Simulation summary

crystal  system  method  remark  isotropic hyperfine constant a<sub>iso</sub> of lutetium-175 [MHz]  anisotropic ¹⁷⁵Lu hyperfine constant b (A∥ = a + 2b) [MHz]
baddeleyite-type HfO<sub>2</sub>  Zr-Lu pair (Zr<sub>Hf</sub>–Lu<sub>Hf</sub>), charge 0, spin 1/2, about C1 symmetry, nucleus: Lu with 7 O at 2.14 to 2.33 Å, part of the defect, 2.25 Å from the atom with the most spin  DD-PBE0 on HSE06 geometries  the isotropic part lacks core polarization  -31.7  -0.95